First-principles data

crystal, system, method, remark, "O 1s binding energy shift due to initial-state effects, relative to the line averaged over the interior of the amorphous HfO₂ before the defect is introduced [eV]", final-state shift ΔE_FS(O 1s) vs. the mean line inside a-HfO₂ without the defect [eV]
amorphous HfO₂/amorphous SiO₂ heterostructure, O atom (bonded to 3 Hf at 2.05 to 2.29 Å; 2.8 Å from the defect's centre; 1.7 Å into the amorphous HfO2 from the interface) at Ti on Hf's site (charge -3; spin moment 1 μB; at the interface) in a stack, PBEsol ΔSCF on HSE06 geometries, atoms' shifts narrowly missed their lab check; one small model of the interface; includes a wider rearrangement of the stack; atoms move off their sites, -0.78, -0.18